Simulation summary

the reaction MoO2(NH)* → MoO(OH)N* on Mo/N-terminated β-Mo2N(001); rev-vdW-DF2; N-H bond length in the transition state (breaking bond): 1.33 Å; transition-state H–O distance for the bond being formed: 1.32 Å; rigid-slab imaginary frequency at the first-order saddle point, given as a positive number: 1693 cm-1; Bader charge on the adsorbate in the transition state (net): -1.35 e; ZPE difference between transition state and initial state: -0.12 eV
Ta(NH₂)I_ads → Ta(HI)(NH)_ads on TaN(10-11) (ε phase, N surface termination); rev-vdW-DF2; N-H bond length in the transition state (breaking bond): 2.40 Å; transition-state I–H distance for the bond being formed: 1.65 Å; rigid-slab imaginary frequency at the first-order saddle point, given as a positive number: 385 cm-1; Bader charge on the adsorbate in the transition state (net): 0.47 e; ZPE difference between transition state and initial state: -0.21 eV